Simulation summary

Task: estimate the transition-state theory on HSE06-D3(BJ)//r²SCAN+rVV10 result for the reaction WF6 → WF5* + F* at a full inhibitor layer of bis(dimethylamino)dimethylsilane (bound by SiMe2(NMe2)2 + H* → SiC4H12N* + C2H7N; 1.8 per nm²) on a-Al2O3 (7.2 OH/nm²) (surface cell area 1.11 nm², p = 10 Pa) (remark: not checked against measurements; a product has no bond to the surface, and might desorb; a surface atom is drawn up, over an unknown barrier; from a constrained structure, not a true saddle; one patch of a glass that a learned potential made; other bonds change too; the slab has a lower form; the top may be a constrained point on the way into the layer; with estimated vibrations).
Answer: log10 of the net rate per site in s⁻¹, ignoring competing reactions (250 °C) 0.3, log10 of the net rate per site in s⁻¹, ignoring competing reactions (400 °C) 0.2 and log10 of the net rate per site in s⁻¹, ignoring competing reactions (550 °C) 0.1

Q: What does HSE06 ΔSCF on r²SCAN+rVV10 geometries give for an N atom (in BCl2H5HfN3; bonded to 2 H, B and Hf) of the adsorbed product of the step Hf-N-H* + BCl3 → Hf-N-BCl2* + HCl (earlier: HfCl4 binds at N-H and loses Cl as HCl, then NH3 replaces the grafted group's Cl with NH2, releasing HCl (three times)) on β-Si3N4(0001) with 6.0 NH2 and 6.0 NH per nm² (coverage 0.67 per nm²) (remark: its lab check passed, but had no case like this; the product may have lower forms)?
A: The core-level N 1s binding energy (from the vacuum level of the adsorbate-free surface, calibrated to one measured line) is 402.48 eV and the core-level N 1s binding-energy shift (relative to the substrate's own line) is 2.05 eV.

Q: What does r²SCAN + transition-state theory with r²SCAN vibrations give for the Al vacancy on Al/Sc-terminated L12 Al3Sc(211) (ideal cut, lowest-energy termination) (remark: this method missed its lab check on pure metals' adatoms; uses lower magnetic states in which it wasn't relaxed)?
A: The log10 of the defect's own diffusion coefficient in cm²/s at 300 °C (along [01-1]) is -10.8, the log10 of the surface mass-transport diffusivity δD in cm³/s at 100 °C (along [01-1], stoichiometric crystal) is -34.4, the log10 of the surface mass-transport diffusivity δD in cm³/s at 300 °C (along [01-1], stoichiometric crystal) is -25.3 and the log10 of the surface mass-transport diffusivity δD in cm³/s at 400 °C (along [01-1], stoichiometric crystal) is -22.8.

Q: What does LAK on r²SCAN geometries give for an H on metal at an O vacancy holding one H (charge +1) in InGaZnO4 quenched into the amorphous state at 270 K ps⁻¹ (remark: such values missed their lab check, which had only other elements; a learned potential made the glass; some sites include a lasting rearrangement of the glass)?
A: The size of the quadrupole coupling C_Q of ²H (mean over the 5 sites where it's bonded to 1 In and 1 Ga) is 0.064 MHz and the size of the quadrupole coupling C_Q of ²H (mean over the 3 sites where it's bonded to 1 In and 1 Zn) is 0.064 MHz.

Task: estimate the r²SCAN-D4//ωB97X-D3(BJ) result for the electron-induced dipolar dissociation of gaseous SiHF into F⁻ and SiH⁺ (remark: not checked against measurements).
Answer: thermochemical threshold energy at 0 K 10.97 eV

Task: estimate the LDA result for the layered Ruddlesden-Popper perovskite Ca2HfO4 (Pbca phase, (001) film at a biaxial misfit strain of -2%, ideal RP parent-cell axes with a ≤ b) (remark: the same calculation in PBEsol on the r2SCAN+rVV10 structure missed its lab check).
Answer: optical permittivity along a 4.11, optical permittivity along b 4.11 and optical permittivity along c 4.05

Q: What does optB88-vdW//rev-vdW-DF2 give for a CuAl2(211) slab (I4/mcm, tetragonal) (outer planes as cut: Al/Al/Al/Cu at depths of 0.0/0.1/0.4/0.7 Å, axes: 6.0 × 6.0 × 4.9 Å) (remark: not checked against measurements)?
A: The work function is 4.4 eV.

Task: estimate the HSE06-D3(BJ) on r²SCAN+rVV10 geometries result for a parallel BN bilayer along the Ab Bc → Ab Ca sliding path (out-of-plane pressure of 0.5 GPa, stacking labeled bottom to top, anions in uppercase) (remark: not checked against measurements).
Answer: change in the electrostatic potential step (vacuum above minus below) -246.7 mV and switchable 2D polarization (half the magnitude of the change in the vertical dipole per area) 1.092 pC/m